At the r²SCAN+rVV10 level, W3MoSe2S6 (P63/mmc) shows a ΔH_f of -0.86 eV per atom.
At the DFT (r2SCAN) level, Hf8N (P-3m1) shows a ΔH_f of -0.48 eV per atom.
According to revTPSS, trigonal Pd3Ag3Zn2Al4 (P-3m1) has a ΔH_f of -0.43 eV per atom.
At the r²SCAN+rVV10 level, orthorhombic CdInSbTe (Pmn2_1) shows a ΔH_f of -0.34 eV per atom.
At the DFT (r2SCAN) level, K2CdThS4 (P2/m) shows a ΔH_f of -1.64 eV per atom.
At the hybrid DFT (HSE06) level, monoclinic SbAsO4 (P2_1/m) shows a ΔH_f of -1.28 eV per atom.
According to DFT (r2SCAN), rhombohedral TiTaN2 (R-3m) has a ΔH_f of -1.49 eV per atom.
At the DFT-PBEsol level, monoclinic KBaPt3AuTl2In2 (Pm) shows a ΔH_f of -0.38 eV per atom.
According to DFT (r2SCAN), triclinic Li2Zn5RuMo16O56 (P1) has a ΔH_f of -1.95 eV per atom.
At the DFT (r2SCAN) level, hexagonal AgSc(CO3)2 (P6_3/m) shows a ΔH_f of -1.89 eV per atom.
According to HSE06+D3, monoclinic Cd5H2F12 (C2/m) has a ΔH_f of -2.14 eV per atom.
At the r²SCAN+U level, Y2V2O7 (Fd-3m) shows a ΔH_f of -3.21 eV per atom.
At the r²SCAN+U level, monoclinic Cu2Mn3(AsO4)3 (C2/c) shows a ΔH_f of -1.59 eV per atom.
According to r²SCAN+rVV10, cubic Lu3AsS3 (Pm-3m) has a ΔH_f of -2.03 eV per atom.
According to r²SCAN+rVV10, hexagonal CsTi3GaSb4 (P6/mmm) has a ΔH_f of -0.42 eV per atom.
At the r²SCAN+rVV10 level, rhombohedral Ge8Te7Se (R3m) shows a ΔH_f of -0.05 eV per atom.
At the hybrid DFT (HSE06) level, monoclinic Y8(CN2)3N6 (P2_1/m) shows a ΔH_f of -1.30 eV per atom.
At the DFT (r2SCAN) level, cubic K3Ga3As4O12 (I-43d) shows a ΔH_f of -1.78 eV per atom.
At the DFT (r2SCAN) level, monoclinic Cs2Ba3Mo3Re2O20 (Cc) shows a ΔH_f of -2.46 eV per atom.
At the r²SCAN+rVV10 level, GaSiAs (Cmc21) shows a ΔH_f of -0.23 eV per atom.
According to HSEsol, Mg7Be15Ga2Te24 (P1) has a ΔH_f of -0.56 eV per atom.
According to r²SCAN+rVV10, In3AsSe3 (Pmm2) has a ΔH_f of -0.56 eV per atom.
At the DFT (r2SCAN) level, trigonal Mo2Au2CO2 (P-3m1) shows a ΔH_f of -0.90 eV per atom.
According to r²SCAN+rVV10, Mg2BiI (P3m1) has a ΔH_f of -0.57 eV per atom.